Computed values

We ran r2SCAN meta-GGA on a F atom occupying an O lattice site (FO) (site 8 of 10) in ordered Ta1.5Nb0.5O5 [Pm, monoclinic] (doped with 5% fluorine) (remark: doubtful) and found that its net spin moment of the cell is 0.309 μB and its largest spin moment on one atom is 0.066 μB. We ran PBE+D3(BJ) on a neutral Ga vacancy in In3GaN4 [P3m1] (32-atom cell) and found that its net spin moment of the cell is 3 μB and its largest spin moment on one atom is 0.781 μB.